## SH/H-terminated Ge(100)-(2×1) (one of each per dimer, all SH on the same side of the dimer row), band of the S-H stretch of weakly hydrogen-bonded SH bonded to Ge (the lower in wavenumber of 2 such; one mode per cell) at the reacting site after the step S-H* + Hf(NMe2)4 → S-Hf(NMe2)3* + HNMe2, lateral cell size 1.3 nm²
rev-vdW-DF2 results
remark: the product may have lower forms
mean bond length ⟨r⟩ of the stretching bonds: 1.371 Å

## NH₂/H-terminated Si(100)-(2×1) (one of each per dimer, all NH₂ on the same side of the dimer row), band of the C-C stretch of CH3 bonded to C (mixed with the rock of CH3 bonded to C; the higher in wavenumber of 2 such; one mode per cell) at the reacting site after the step N-H* + Hf(NEtMe)4 → N-Hf(NEtMe)3* + HNEtMe, lateral cell size 1.2 nm²
r²SCAN+rVV10 results
remark: the product may have lower forms
mean bond length ⟨r⟩ of the stretching bonds: 1.529 Å
Cartesian harmonic force constant k coupling the two atoms along their bond: 16.7 eV/Å²
proportion of the band due to the named motion: 33 %